The (010) surface of Mg3HfTi2N6 (C2/m) (13.8 Å film) was studied in PBEsol, where its electron affinity equals 3.79 eV.